Calculated properties

Within r2SCAN+rVV10, Re$_{2}$Al (space group I4/mmm) is found to have a net magnetization of 0.00 μB/atom.
LaRe$_{4}$Ge$_{2}$ (space group I4$_{1}$/amd) was studied in r²SCAN, where its net magnetization equals 0.00 μB/atom.